* tetragonal BaHg(SCN)4 [I-4]: r2SCAN net magnetic moment μ 0.00 μB per atom
* monoclinic ordered Cs0.5Li0.5N3 [P21/c]: r²SCAN+rVV10 heat of formation -0.23 eV per atom
* tetragonal VGa3 [I4/mmm]: linear response in PBEsol total EPC strength 0.07
* alpha-NaHg: r2SCAN minimum plasma energy over polarizations 3.58 eV, flat-surface solar absorptance 27 %, localized surface plasmon resonance quality factor −ε_1/ε_2 at 800 nm 2.61, reflectivity at 800 nm 86 %, visible light transmission (VLT) at 10 nm film thickness 72 %, difference in %R between polarizations (λ = 800 nm) 18 points
* Li2ZnSiO4 [Pc]: HSE06 theoretical smallest direct band-gap energy E_g,dir 6.12 eV
* Li4TeO5 [P-1]: HSE06 static ε_r 18.1
* rhombohedral PbZnTe2 [R3m]: HSE06 theoretical band gap E_g 1.15 eV
* tetragonal Sr3Al2O6 [I4/mmm]: r2SCAN net magnetic moment μ 0.00 μB per atom
* hexagonal YRh6Si3B [P-6m2]: PBEsol with the coupling to phonons γ 12.39 mJ/(mol K²)
* orthorhombic AgWSbO6 [Ima2]: r2SCAN volumetric mass density 6.21 g/cm³, formation energy ΔE_cp relative to the most competing phases 30 meV/atom, atomization energy per atom 5.02 eV per atom
* tetragonal LiGaH4 [I-42m]: PBEsol volumetric mass density 2.27 g/cm³
* tetragonal Zr2Pd [I4/mcm]: PBEsol net magnetic moment μ 0.00 μB per atom